Computed values

amorphous HfO2 surface with an OH density of 6.7 nm⁻², reaction O-H* + GaMe3 → O-GaMe2* + CH4 (GaMe3 = trimethylgallium) at a full inhibitor layer of aniline (bound by aniline + OH* → C6H6N* + H2O; 4.2 per nm²), less one molecule per cell,, 1.19 nm² cell by rev-vdW-DF2//r²SCAN+rVV10 (remark: not checked against measurements; one patch of a glass that a learned potential made) -> transition-state energy (relative to the separated reactants) 0.03 eV, activation barrier (from the adsorbed state) 0.60 eV, shift of the transition-state energy by the inhibitor (inhibited less uninhibited surface, each at its best site) 0.47 eV, reaction energy (from the separated reactants to the adsorbed products) -1.78 eV, reaction energy (from the separated reactants to the separated products) -1.63 eV
pristine Pt(111), reaction MoCl5 → MoCl4* + Cl* at a full inhibitor layer of butylphosphonic acid (bound by BuPO3H2 → PC4H10O3* + ½ H2; 4.8 per nm²), less one molecule per cell,, 1.67 nm² cell, gas at 10 Pa by transition-state theory on r²SCAN+rVV10 (remark: not checked against measurements; the product can fall back, so it assumes a further step that takes 1 s; the reference layer relaxed to a lower form; with estimated vibrations) -> log10 of the net rate per site in s⁻¹, ignoring competing reactions (250 °C) 1.8, log10 of the net rate per site in s⁻¹, ignoring competing reactions (400 °C) 1.5, log10 of the net rate per site in s⁻¹, ignoring competing reactions (550 °C) -0.4
amorphous InGaZnO4 with 6.9 OH per nm², reaction O-H* + Hf(MeCp)2Me(OMe) → O-Hf(MeCp)2Me* + MeOH (Hf(MeCp)2Me(OMe) = methoxo(methyl)bis(methylcyclopentadienyl)hafnium), 1.16 nm² cell by ωB97M-V//r²SCAN+rVV10 (remark: r2SCAN+rVV10 missed its lab check on barriers; one patch of a glass that a learned potential made; the slab has a lower form) -> activation barrier (from the adsorbed state) 0.66 eV, transition-state energy (relative to the separated reactants) -1.03 eV
amorphous SiO2 surface with an OH density of 4.1 nm⁻², dicarbonyl(cyclopentadienyl)(ethyl)ruthenium adsorbed on a full inhibitor layer of acetic acid (bound by AcOH + OH* → C2H3O2* + H2O; 3.4 per nm²), less one molecule per cell,, 1.45 nm² cell by optB88-vdW//r²SCAN+rVV10 (remark: not checked against measurements; one patch of a glass that a learned potential made; the slab has a lower form) -> molecular adsorption energy (negative if bound) -0.91 eV
a-MoO3 surface (4.1 OH nm⁻²) representing the native oxide of molybdenum, bis(ethylcyclopentadienyl)ruthenium adsorbed on a full inhibitor layer of butanethiol (bound by BuSH + OH* → C4H9S* + H2O; 4.1 per nm²), 1.46 nm² cell, gas at 10 Pa by transition-state theory on HSE06-D3(BJ)//r²SCAN+rVV10 (remark: not checked against measurements; one patch of a glass that a learned potential made; with estimated vibrations) -> log10 of the equilibrium fractional coverage by the intact molecule, ignoring reactions (250 °C) -6.1
a-Si3N4 with an areal density of 4.3 per nm² for NH2 and 4.3 per nm² for NH, reaction [C9H21NO3Si]H* + Ru(EtCp)2 → [C9H21NO3Si]Ru(EtCp)* + EtCpH (Ru(EtCp)2 = bis(ethylcyclopentadienyl)ruthenium) at a full inhibitor layer of (3-aminopropyl)triethoxysilane (bound by APTES → SiC9H22NO3* + H*; 1.7 per nm²), less one molecule per cell,, 1.16 nm² cell by optB88-vdW//r²SCAN+rVV10 (remark: not checked against measurements; its edge-sharing tetrahedra may be unusually reactive; one patch of a glass that a learned potential made; the slab has a lower form) -> transition-state energy (relative to the separated reactants) 1.72 eV, activation barrier (from the adsorbed state) 3.24 eV, reaction energy (from the separated reactants to the adsorbed products) 1.30 eV, reaction energy (from the separated reactants to the separated products) 2.16 eV
pristine Ru(0001), reaction Ru(tmm)(CO)3 → C7H5O3Ru* + H* (by C-H scission; Ru(tmm)(CO)3 = tricarbonyl(trimethylenemethane)ruthenium) at a full inhibitor layer of (dimethylamino)dimethyl(octyl)silane (bound by SiMe2(nOct)(NMe2) → SiC12H28N* + ½ H2; 1.9 per nm²), 1.57 nm² cell by r²SCAN+rVV10 (remark: not checked against measurements; no path to this product was searched) -> reaction energy (from the separated reactants to the adsorbed products) -1.09 eV
AlN(0001), with NH2 on three in four of the top Al atoms and NH3 on the rest, carrying the product of Mo(MeCp)(CO)2(NO) → Mo(MeCp)(CO)(NO)* + CO, reaction Mo(MeCp)(CO)(NO)* + H2 → Mo(MeCp)(CO)(NO)(H2) (which leaves the surface), 1.00 nm² cell, gas at 10 Pa by transition-state theory on r²SCAN+rVV10 (remark: not checked against measurements; the polar slab has an unscreened field) -> Arrhenius activation energy of the reaction from the adsorbed state (250 °C) 0.86 eV, log10 of the prefactor of the reaction from the adsorbed state in s⁻¹ (250 °C) 11.2, log10 of the rate constant of the reaction from the adsorbed state in s⁻¹ (250 °C) 2.9, log10 of the reverse rate constant in s⁻¹ (250 °C) 5.3, Arrhenius activation energy of desorption of the gaseous product (250 °C) 0.49 eV, log10 of the prefactor of desorption of the gaseous product in s⁻¹ (250 °C) 17.2
clean TiN(100), reaction C5H9O2* → C5H9O* + O* at a full inhibitor layer of pivalic acid (bound by tBuCOOH → C5H9O2* + ½ H2; 3.9 per nm²), 1.78 nm² cell by transition-state theory on rev-vdW-DF2//r²SCAN+rVV10 (remark: r2SCAN+rVV10 missed its lab check on layers' densities and losses; faster ways of decomposing weren't searched; the loss may only thin the layer; the product can fall back, so it assumes a further step that takes 1 s; the products may lie far above their lowest places; with estimated vibrations) -> log10 of the net rate per site in s⁻¹, ignoring competing reactions (150 °C) -22.1, log10 of the net rate per site in s⁻¹, ignoring competing reactions (250 °C) -17.9, log10 of the net rate per site in s⁻¹, ignoring competing reactions (350 °C) -15.1, log10 of the net rate per site in s⁻¹, ignoring competing reactions (450 °C) -13.0
amorphous Al2O3 surface with an OH density of 7.2 nm⁻², reaction C8H11O2Si* + H* → C6H6 + C2H6O2Si* at a full inhibitor layer of trimethoxy(phenyl)silane (bound by SiPh(OMe)3 + H* → SiC8H11O2* + CH4O; 1.8 per nm²), 1.11 nm² cell by rev-vdW-DF2//r²SCAN+rVV10 (remark: r2SCAN+rVV10 missed its lab check on layers' densities and losses; one patch of a glass that a learned potential made; the slab has a lower form) -> activation barrier 1.40 eV, reaction energy (to the separated products) 1.33 eV
pristine W(110), reaction [C4H9S]* + Hf(NMe2)4 → NMe2* + [C4H9S]Hf(NMe2)3 (Hf(NMe2)4 = tetrakis(dimethylamido)hafnium) at a full inhibitor layer of butanethiol (bound by BuSH → C4H9S* + ½ H2; 6.1 per nm²), 1.48 nm² cell by optB88-vdW//r²SCAN+rVV10 (remark: not checked against measurements; an inhibitor lifts off the surface, over an unknown barrier; from a constrained structure, not a true saddle) -> transition-state energy (relative to the separated reactants) 7.48 eV, activation barrier (from the adsorbed state) 8.15 eV
hydroxylated monoclinic ZrO2(-111), with 4.5 bridging OH per nm², carrying the product of O-H* + Ru(cymene)(chd) → O-Ru(cymene)(chd·H)*, reaction Ru(cymene)(chd·H)* + H2 → Ru(chd·H)(H2)* + cymene (with the co-reactant's H-H bond parted), 1.33 nm² cell, gas at 10 Pa by transition-state theory on optB88-vdW//r²SCAN+rVV10 (remark: not checked against measurements; a higher saddle may lie on the way; a lower path may exist; the saddle covers only part of the step) -> log10 of the rate constant of the reaction from the adsorbed state in s⁻¹ (250 °C) 6.4
pristine Ir(111), reaction RuCp2 → C10H9Ru* + H* (by C-H scission; RuCp2 = bis(cyclopentadienyl)ruthenium), 1.02 nm² cell by r²SCAN+rVV10 -> Bader charge of the reacting C atom at the transition state -0.21 e, Bader charge of the reacting H atom at the transition state 0.02 e
unpassivated (010)-oriented NiSi (Pnma axes, with b the smallest lattice constant), reaction MoF6 → MoF5* + F*, 1.13 nm² cell by RPBE//r²SCAN+rVV10 (remark: not checked against measurements; the slab has a lower form) -> reaction energy (from the separated reactants to the adsorbed products) -1.20 eV
Si(100)-2×1 fully covered by H–Si–Si–NH2 dimers with the same orientation along the row, MoO2Cl2 adsorbed, 1.18 nm² cell, gas at 10 Pa by transition-state theory on HSE06-D3(BJ)//r²SCAN+rVV10 (remark: not checked against measurements) -> log10 of the equilibrium fractional coverage by the intact molecule, ignoring reactions (250 °C) -3.0
pristine Mo(110), MoCl5 adsorbed on a full inhibitor layer of (dimethylamino)dimethyl(octyl)silane (bound by SiMe2(nOct)(NMe2) → SiC12H28N* + ½ H2; 2.6 per nm²), 1.54 nm² cell by transition-state theory on rev-vdW-DF2//r²SCAN+rVV10 (remark: not checked against measurements; each molecule is taken to wait as the bound ion; the adsorbed precursor is ionized, so this holds only at about one per cell; with estimated vibrations) -> Arrhenius activation energy of molecular desorption (400 °C) 1.85 eV, log10 of the rate constant of molecular desorption in s⁻¹ (250 °C) -1.0, log10 of the rate constant of molecular desorption in s⁻¹ (400 °C) 3.0, log10 of the rate constant of molecular desorption in s⁻¹ (550 °C) 5.5
pristine Ge(100) with tilted dimers in a p(2×2) arrangement, reaction Ge2H6 → GeH3* + GeH3*, 1.28 nm² cell by HSE06-D3(BJ)//r²SCAN+rVV10 (remark: r2SCAN+rVV10 missed its lab check on barriers; a lower path may exist; an approximate top, which may be no true saddle) -> activation barrier (from the adsorbed state) 0.52 eV, transition-state energy (relative to the separated reactants) -0.28 eV
amorphous WO3 with 4.1 OH per nm² (a model of tungsten's native oxide), bis(ethylbenzene)molybdenum adsorbed, 1.46 nm² cell by transition-state theory on optB88-vdW//r²SCAN+rVV10 (remark: not checked against measurements; an electron probably moves on adsorption; one patch of a glass that a learned potential made; the adsorbed molecule is an ion) -> Arrhenius activation energy of molecular desorption (250 °C) 1.76 eV, log10 of the rate constant of molecular desorption in s⁻¹ (150 °C) -2.7, log10 of the rate constant of molecular desorption in s⁻¹ (250 °C) 1.3, log10 of the rate constant of molecular desorption in s⁻¹ (350 °C) 4.0, log10 of the rate constant of molecular desorption in s⁻¹ (450 °C) 6.0
distorted bare cubic TaN(100) surface, reaction Mo(cht)(CO)3 → C10H7MoO3* + H* (by C-H scission, on the surface's metal atoms; Mo(cht)(CO)3 = tricarbonyl(cycloheptatriene)molybdenum), 1.54 nm² cell by r²SCAN+rVV10 (remark: this method missed its lab check on barriers; a structure isn't fully relaxed; the ideal slab's distortion is peculiar to this cell) -> transition-state energy (relative to the separated reactants) -2.90 eV
pristine Cu(111), reaction [C2H3O2]* + HfI4 → I* + [C2H3O2]HfI3* at a full inhibitor layer of acetic acid (bound by AcOH → C2H3O2* + ½ H2; 6.7 per nm²), 1.48 nm² cell, gas at 10 Pa by transition-state theory on rev-vdW-DF2//r²SCAN+rVV10 (remark: not checked against measurements; from a constrained structure, not a true saddle; the top may be a constrained point on the way into the layer; with estimated vibrations) -> log10 of the rate constant of the reaction from the adsorbed state in s⁻¹ (250 °C) 9.4, log10 of the reaction probability per collision (250 °C) -5.8
hydroxylated (0001) surface of hexagonal La2O3 with 10.0 OH groups per nm², reaction O-H* + Ru(EtCp)2 → O-Ru(EtCp)* + EtCpH (Ru(EtCp)2 = bis(ethylcyclopentadienyl)ruthenium) at a full inhibitor layer of butanethiol (bound by BuSH + OH* → C4H9S* + H2O; 5.8 per nm²), less one molecule per cell,, 1.20 nm² cell, gas at 10 Pa by transition-state theory on optB88-vdW//r²SCAN+rVV10 (remark: not checked against measurements; from a constrained structure, not a true saddle; the final products' energy is unknown; the slab has a lower form; the surface has many forms, and lower ones may exist; with estimated vibrations) -> log10 of the net rate per site in s⁻¹, ignoring competing reactions (150 °C) -73.9, log10 of the net rate per site in s⁻¹, ignoring competing reactions (250 °C) -60.1, log10 of the net rate per site in s⁻¹, ignoring competing reactions (350 °C) -50.7
pristine Co(0001), reaction MoCl5 → MoCl5* (between the inhibitors) at a full inhibitor layer of ethanol (bound by EtOH → C2H5O* + ½ H2; 5.4 per nm²), 1.47 nm² cell by r²SCAN+rVV10 (remark: not checked against measurements; the adsorbed precursor is ionized, so this holds only at about one per cell; the inhibitors move aside, over an unknown barrier; the top may be a constrained point on the way into the layer) -> activation barrier (from the adsorbed state) 0.39 eV
bare WC(0001), ending in W, reaction MoCl5 → MoCl4* + Cl* at a full inhibitor layer of (dimethylamino)trimethylsilane (bound by SiMe3(NMe2) → SiC4H12N* + CH3*; 1.1 per nm²), 0.88 nm² cell, gas at 10 Pa by transition-state theory on r²SCAN+rVV10 (remark: not checked against measurements; an upper limit; with estimated vibrations) -> log10 of the reaction probability per collision (400 °C) 0.0
OH-terminated wz-CoO(0001), 5.7 bridge-bonded OH per nm², a model for cobalt's native oxide, reaction Mo(cht)(CO)3 → C10H7MoO3* + H* (by C-H scission, and then H2O leaves to the gas, taking the surface's OH with it; Mo(cht)(CO)3 = tricarbonyl(cycloheptatriene)molybdenum), 1.40 nm² cell by optB88-vdW//r²SCAN+rVV10 (remark: r2SCAN+rVV10 missed its lab check on barriers; a lower path may exist; this method nearly closes the oxide's gap) -> transition-state energy (relative to the separated reactants) 0.17 eV
bare Ru(0001) versus chlorinated monoclinic HfO2(-111), with 2.3 terminal Cl and 6.9 bridging Cl per nm², initial uptake of tricarbonyl(2,3-dimethylbutadiene)ruthenium with no inhibitor, precursor at 10 Pa by transition-state theory on optB88-vdW//r²SCAN+rVV10 (no better than guessing on published processes) (remark: r2SCAN+rVV10 missed its lab check on sticking probabilities; first steps on ideal surfaces, not a film's selectivity; this approach missed its lab check on selectivity; uptake on Ru(0001) may be too high) -> log10 of the uptake rate on Ru(0001) over that on chlorinated HfO2 (150 °C) 15.5, log10 of the uptake rate on Ru(0001) over that on chlorinated HfO2 (250 °C) 13.3, log10 of the uptake rate on Ru(0001) over that on chlorinated HfO2 (350 °C) 11.8